[PET-OMat, by classical dynamics at 300 K] TiFeSb (space group F-43m), temperature: 1600: linear CTE at room temperature (MD, universal potential) = 9.4 ppm/K